First-principles data

Calculations on arsenic incorporated on the tin sublattice (As_{Sn}) in Cu3Au-type Pd3Sn (1 in every 8 substituted) with DFT (r2SCAN) yield a calculated ε(lowest unoccupied) − ε(highest occupied) of 0.000 eV.